Calculations on monoclinic Bi2As3P3S12 (No. 6) with PET-MAD-S 1.6+D3(BJ) (machine-learned potential) (remark: doubtful: the cell and its end members may not have kept one structure) yield an enthalpy of mixing ΔH_mix from the P21/m end members BiAs3S6 and BiP3S6 of 4.539 meV/atom.